Task: estimate the PBE result for P substituting for N (site 2 of 4) in TiMo7N8 in P3m1 (1 in 16).
Answer: substitution energy 1.82 eV